First-principles data

| Compound | Space group | Case | Method | Remark | Result |
|---|---|---|---|---|---|
| ordered SrPb₂Te₂.₅S₀.₅ | C2/m, no. 12 | - | HSE06 | - | formation energy from the elements -1.0 eV/atom |
| Ge₄As₇N | R3, no. 146 | in the Si₄As₇N lattice | vdW-DF2 | - | N(E) within ~0.4 eV of E_F 0.458 states/eV per atom |
| TiP | R3m | - | PBEsol+DMFT | - | largest persistent d-electron local moment in the paramagnet 0.099 μ_B; maximum instantaneous local moment of a d shell 1.618 μ_B; quasiparticle mass renormalisation 1.155 |
| RbYO₂ (rubidium yttrium oxide) | P6₃/mmc, no. 194 | in the CsYO₂ lattice | RS-DDH | - | calculated E_g^dir 5.504 eV |
| Ga₄BAs₅ | R3m, no. 160 | +1% uniaxial deformation along [112̄0] | PBEsol | - | energy difference ΔE with respect to the unstrained lattice 0.664 meV atom⁻¹; uniaxial stress (+ tensile, − compressive) 1.051 GPa |
| CaKI₂Br | P1, no. 1 | under biaxial strain of +1% in the (001) plane | PBEsol | - | atomic volume 41 A^3/atom |
| Al₂Ga₃N₄Sb | R3m, no. 160 | - | r2SCAN+D3(BJ) | doubtful | N(E) within ~0.2 eV of E_F 0.134 states/eV per atom |
| SrIrSi (strontium iridium silicide) | P4/nmm, no. 129 | - | r2SCAN | - | atomic volume 25 A^3/atom |
| ZnPb₃STe₃ | Amm2, no. 38 | - | r2SCAN | - | conduction-band effective mass 0.24 mₑ |
| HfMg intermetallic | P4/nmm, no. 129 | - | optPBE-vdW | - | N(E) within ~0.2 eV of E_F 0.542 states/eV per atom; average Fermi velocity 4.172 10⁵ m/s |
| AlCuSSe | I2₁2₁2₁, no. 24 | - | HSE06 | - | calculated bandgap 2.6 eV |
| BaSrHgSb2 | Cmc21 | - | r2SCAN | - | frequency of the lowest Γ-point optical mode (negative values denote imaginary frequencies) 32.05 cm^-1 |